monoclinic ordered Ag$_2$Te$_{0.5}$SeS$_{1.5}$ (space group C2/m, No. 12) was studied in r2SCAN (remark: doubtful: the cell and its end members may not have kept one structure), where its enthalpy of mixing ΔH$_{mix}$ from the I4/m end members Ag$_4$TeSe$_5$ and Ag$_4$TeS$_5$ equals 6.483 meV/atom.